First-principles data

formula & case & functional & remark & result \\
\hline
aqueous-phase conversion of [MoO$_{2}$(C$_{2}$O$_{4}$)(OH)(H$_{2}$O)]⁻ to [MoO$_{2}$(C$_{2}$H$_{2}$O$_{4}$)(C$_{2}$O$_{4}$)(OH)]⁻ by C$_{2}$H$_{2}$O$_{4}$ with release of H$_{2}$O & ligand, in any protonation state: oxalate & DLPNO-CCSD(T)/CBS//B3LYP-D4 plus ωB97M-V/SMD solvation with no outer waters & not checked against measurements, and ωB97M-V/SMD's mean absolute error on binding constants is 9.3 log units & log K value for the reaction at 25 °C -1.4 \\
ligand-exchange equilibrium [As(C$_{2}$H$_{4}$NO$_{2}$)(OH)$_{2}$] + C$_{2}$H$_{5}$NO$_{2}$ ⇌ [As(C$_{2}$H$_{4}$NO$_{2}$)$_{2}$(OH)] + H$_{2}$O in water & ligand, in any protonation state: glycinate & ωB97M-V/SMD//B3LYP-D4 with no outer waters & not checked against measurements, and ωB97M-V/SMD's mean absolute error on binding constants is 9.3 log units & log K value for the reaction at 25 °C -4.2; standard molar Gibbs energy of reaction at 25 °C 23.8 kJ mol⁻¹ \\
the aqueous equilibrium [Ru(OH)4(H2O)2] + H3PO4 ⇌ [Ru(H2PO4)(OH)3(H2O)2] + H2O & ligand, in any protonation state: phosphate & PBE0-D3(BJ)/SMD//B3LYP-D4 with 12 explicit outer waters & not checked against measurements, and ωB97M-V/SMD's mean absolute error on binding constants is 2.5 log units & log K value for the reaction at 25 °C -0.8 \\
aqueous-phase association [ReO$_{3}$(OH)(H$_{2}$O)] + H$_{3}$PO$_{4}$ ⇌ [ReO$_{3}$(H$_{2}$PO$_{4}$)(H$_{2}$O)$_{2}$] & ligand, in any protonation state: phosphate & DLPNO-CCSD(T)/CBS//B3LYP-D4 plus ωB97M-V/SMD solvation with no outer waters & not checked against measurements, and ωB97M-V/SMD's mean absolute error on binding constants is 9.3 log units & log K value for the reaction at 25 °C -0.2 \\
the aqueous equilibrium [Hf(OH)4(H2O)2] + C4H4O4 + H2O ⇌ [Hf(C4H2O4)(OH)2(H2O)5] & ligand, in any protonation state: maleate & ωB97M-V/C-PCM//B3LYP-D4 with no outer waters & not checked against measurements, and ωB97M-V/SMD's mean absolute error on binding constants is 9.3 log units & log K value for the reaction at 25 °C 2.9 \\
ligand substitution in aqueous medium ([Zr(OH)$_{4}$(H$_{2}$O)$_{2}$] + C$_{6}$H$_{5}$NO$_{2}$ ⇄ [Zr(C$_{6}$H$_{4}$NO$_{2}$)(OH)$_{3}$(H$_{2}$O)] + 2 H$_{2}$O) & ligand, in any protonation state: picolinate & ωB97M-V/SMD//B3LYP-D4 with 12 explicit outer waters plus a DLPNO-CCSD(T) correction found without them & not checked against measurements, and ωB97M-V/SMD's mean absolute error on binding constants is 2.5 log units & log K value for the reaction at 25 °C 8.2 \\
aqueous [Sb(OH)$_{6}$]⁻ + C$_{4}$H$_{6}$O$_{6}$ ⇌ [Sb(C$_{4}$H$_{4}$O$_{6}$)(OH)$_{4}$]⁻ + 2 H$_{2}$O & ligand, in any protonation state: L-tartrate & ωB97M-V/SMD//B3LYP-D4 with no outer waters & not checked against measurements, and ωB97M-V/SMD's mean absolute error on binding constants is 9.3 log units & log K value for the reaction at 25 °C 9.4; standard molar Gibbs energy of reaction at 25 °C -53.6 kJ mol⁻¹ \\
the aqueous equilibrium [Ge(OH)6]²⁻ + C6H6O ⇌ [Ge(C6H5O)(OH)5]²⁻ + H2O & ligand, in any protonation state: phenolate & LC-ωPBE-D3(BJ)/SMD//B3LYP-D4 with no outer waters & not checked against measurements, and ωB97M-V/SMD's mean absolute error on binding constants is 9.3 log units & log K value for the reaction at 25 °C 0.5 \\